[ωB97M-V//PBE0-D3(BJ)] gas-phase reaction Ni(CO)2 → Ni(CO) + CO (remark: this method missed its lab check): bond dissociation enthalpy at 298 K = 165.7 kJ/mol, Gibbs free energy change of the reaction at 298 K and 1 bar = 126 kJ/mol, Gibbs free energy change of the reaction at 500 K and 1 bar = 99 kJ/mol, Gibbs free energy change of the reaction at 700 K and 1 bar = 72 kJ/mol
[PBE0-D3(BJ)] gas-phase reaction SiMe(OMe)3 → SiMe(OMe)2 + OMe (remark: not checked against measurements): bond dissociation enthalpy at 298 K = 478.7 kJ/mol, entropy of reaction, ΔS_rxn (T = 298 K, P = 1 bar) = 174 J/(mol K)
[PBE0-D3(BJ)] gas-phase reaction Pt(CO)3(CNMe) → Pt(CO)3 + CNMe, CNMe: methyl isocyanide (remark: not checked against measurements): bond dissociation enthalpy at 298 K = 79.1 kJ/mol, entropy of reaction, ΔS_rxn (T = 298 K, P = 1 bar) = 139 J/(mol K)
[PBE0-D3(BJ)] gas-phase reaction SnH3(OH) → SnH3 + OH (remark: not checked against measurements): bond dissociation enthalpy at 298 K = 364.7 kJ/mol, entropy of reaction, ΔS_rxn (T = 298 K, P = 1 bar) = 136 J/(mol K)
[ωB97M-V//PBE0-D3(BJ)] gas-phase reaction Sn(NH2)2 → Sn(NH2) + NH2 (remark: not checked against measurements): bond dissociation enthalpy at 298 K = 317.3 kJ/mol, Gibbs free energy change of the reaction at 298 K and 1 bar = 274 kJ/mol, Gibbs free energy change of the reaction at 500 K and 1 bar = 245 kJ/mol, Gibbs free energy change of the reaction at 700 K and 1 bar = 217 kJ/mol
[ωB97M(2)//PBE0-D3(BJ)] gas-phase reaction TaF4(NEtMe) → TaF3(NEtMe) + F: bond dissociation enthalpy at 298 K = 585.2 kJ/mol
[ωB97M(2)//PBE0-D3(BJ)] gas-phase reaction InCl2(Me-amd) → InCl(Me-amd) + Cl, Me-amd: N,N'-dimethylacetamidinato (remark: not checked against measurements): bond dissociation enthalpy at 298 K = 395.6 kJ/mol
[ωB97M-V//PBE0-D3(BJ)] gas-phase reaction BBr3(AsH3) → BBr3 + AsH3 (remark: this method missed its lab check): bond dissociation enthalpy at 298 K = 9.7 kJ/mol, Gibbs free energy change of the reaction at 298 K and 1 bar = -35 kJ/mol, Gibbs free energy change of the reaction at 500 K and 1 bar = -66 kJ/mol, Gibbs free energy change of the reaction at 700 K and 1 bar = -97 kJ/mol
[ωB97M-V//PBE0-D3(BJ)] gas-phase reaction ReCp(CO)2(NH3) → ReCp(CO)(NH3) + CO (remark: not checked against measurements): bond dissociation enthalpy at 298 K = 259.0 kJ/mol, Gibbs free energy change of the reaction at 298 K and 1 bar = 211 kJ/mol, Gibbs free energy change of the reaction at 500 K and 1 bar = 177 kJ/mol, Gibbs free energy change of the reaction at 700 K and 1 bar = 144 kJ/mol
[ωB97M(2)//PBE0-D3(BJ)] the gas-phase reaction SiMe3(acac) → SiMe2(acac) + Me, acac: acetylacetonato: bond dissociation enthalpy at 298 K = 189.3 kJ/mol
[CCSD(T)//PBE0-D3(BJ)] the gas-phase reaction AgCl(NMe3) → AgCl + NMe3 (remark: not checked against measurements): bond dissociation enthalpy at 298 K = 144.3 kJ/mol
[CCSD(T)//PBE0-D3(BJ)] gas-phase reaction SnMe3(CH2tBu) → SnMe3 + CH2tBu: bond dissociation enthalpy at 298 K = 287.1 kJ/mol
[ωB97M-V//PBE0-D3(BJ)] the gas-phase reaction Hf(NMe2)3(O2CH) → Hf(NMe2)3 + O2CH (remark: not checked against measurements; the functionals disagree widely): bond dissociation enthalpy at 298 K = 577.6 kJ/mol, Gibbs free energy change of the reaction at 298 K and 1 bar = 524 kJ/mol, Gibbs free energy change of the reaction at 500 K and 1 bar = 487 kJ/mol, Gibbs free energy change of the reaction at 700 K and 1 bar = 449 kJ/mol
[ωB97M-V//PBE0-D3(BJ)] the gas-phase reaction CoCp(C2H4)(CO) → CoCp(CO) + C2H4 (remark: this method missed its lab check; unsure, as CCSD(T) disagrees): bond dissociation enthalpy at 298 K = 84.3 kJ/mol, Gibbs free energy change of the reaction at 298 K and 1 bar = 29 kJ/mol, Gibbs free energy change of the reaction at 500 K and 1 bar = -9 kJ/mol, Gibbs free energy change of the reaction at 700 K and 1 bar = -46 kJ/mol
[ωB97M-V//PBE0-D3(BJ)] the gas-phase reaction Fe(hfac)2 → Fe(hfac) + hfac, hfac: hexafluoroacetylacetonato (remark: not checked against measurements; a ground state's spin is unsure): bond dissociation enthalpy at 298 K = 506.0 kJ/mol, Gibbs free energy change of the reaction at 298 K and 1 bar = 439 kJ/mol, Gibbs free energy change of the reaction at 500 K and 1 bar = 391 kJ/mol, Gibbs free energy change of the reaction at 700 K and 1 bar = 343 kJ/mol
[PBE0-D3(BJ)] gas-phase reaction AlMe2(OEt) → AlMe2 + OEt (remark: not checked against measurements): bond dissociation enthalpy at 298 K = 456.7 kJ/mol, entropy of reaction, ΔS_rxn (T = 298 K, P = 1 bar) = 170 J/(mol K)
[r2SCAN-D4//PBE0-D3(BJ)] gas-phase reaction SnH3(OEt) → SnH3 + OEt (remark: not checked against measurements): bond dissociation enthalpy at 298 K = 296.6 kJ/mol
[CCSD(T)//PBE0-D3(BJ)] gas-phase reaction ZrI(OMe)3 → ZrI(OMe)2 + OMe (remark: not checked against measurements): bond dissociation enthalpy at 298 K = 479.9 kJ/mol
[r2SCAN-D4//PBE0-D3(BJ)] the gas-phase reaction La(iBu)Cl2 → LaCl2 + iBu (remark: not checked against measurements): bond dissociation enthalpy at 298 K = 260.1 kJ/mol
[r2SCAN-D4//PBE0-D3(BJ)] gas-phase reaction PMe2(CF3) → PMe2 + CF3: bond dissociation enthalpy at 298 K = 292.0 kJ/mol
[CCSD(T)//PBE0-D3(BJ)] gas-phase reaction YCl2Br → YCl2 + Br (remark: not checked against measurements): bond dissociation enthalpy at 298 K = 450.6 kJ/mol
[ωB97M(2)//PBE0-D3(BJ)] gas-phase reaction InH2Br → InHBr + H (remark: not checked against measurements): bond dissociation enthalpy at 298 K = 289.2 kJ/mol
[r2SCAN-D4//PBE0-D3(BJ)] gas-phase reaction RuCpMe(CO)2 → RuMe(CO)2 + Cp (remark: not checked against measurements): bond dissociation enthalpy at 298 K = 400.1 kJ/mol
[ωB97M(2)//PBE0-D3(BJ)] the gas-phase reaction Al(OEt)3 → Al(OEt)2 + OEt (remark: not checked against measurements): bond dissociation enthalpy at 298 K = 474.8 kJ/mol
[r2SCAN-D4//PBE0-D3(BJ)] gas-phase reaction RhCp(CO)(PH3) → RhCp(CO) + PH3 (remark: not checked against measurements; the program warned about an electronic state; a ground state's spin is unsure): bond dissociation enthalpy at 298 K = 207.1 kJ/mol
[CCSD(T)//PBE0-D3(BJ)] gas-phase reaction BH2(NiPr2) → BH2 + NiPr2 (remark: not checked against measurements): bond dissociation enthalpy at 298 K = 544.2 kJ/mol
[r2SCAN-D4//PBE0-D3(BJ)] gas-phase reaction AlMe2Cl → AlMe2 + Cl (remark: not checked against measurements): bond dissociation enthalpy at 298 K = 505.4 kJ/mol
[PBE0-D3(BJ)] gas-phase reaction Zr(NMe2)3(OtBu) → Zr(NMe2)2(OtBu) + NMe2 (remark: not checked against measurements): bond dissociation enthalpy at 298 K = 350.7 kJ/mol, entropy of reaction, ΔS_rxn (T = 298 K, P = 1 bar) = 195 J/(mol K)
[ωB97M-V//PBE0-D3(BJ)] the gas-phase reaction WOF4(NH3) → WOF4 + NH3 (remark: this method missed its lab check): bond dissociation enthalpy at 298 K = 104.1 kJ/mol, Gibbs free energy change of the reaction at 298 K and 1 bar = 62 kJ/mol, Gibbs free energy change of the reaction at 500 K and 1 bar = 32 kJ/mol, Gibbs free energy change of the reaction at 700 K and 1 bar = 4 kJ/mol
[ωB97M(2)//PBE0-D3(BJ)] gas-phase reaction Zn(CF3)2 → Zn(CF3) + CF3 (remark: the same calculation in ωB97M-V missed its lab check): bond dissociation enthalpy at 298 K = 300.7 kJ/mol
[PBE0-D3(BJ)] gas-phase reaction YCp3(PH3) → YCp3 + PH3 (remark: not checked against measurements): bond dissociation enthalpy at 298 K = 52.5 kJ/mol, entropy of reaction, ΔS_rxn (T = 298 K, P = 1 bar) = 145 J/(mol K)
[ωB97M(2)//PBE0-D3(BJ)] gas-phase reaction SiH2(AsH3) → SiH2 + AsH3 (remark: not checked against measurements; a species has a lower, rearranged form): bond dissociation enthalpy at 298 K = 77.4 kJ/mol